First-principles data

Within N12, Zr8AlIn3 in Imm2 is found to have an energy of formation of -0.31 eV per atom.
Within DFT-PBEsol, In2Al2PAs3 in P3m1 is found to have an energy of formation of -0.30 eV per atom.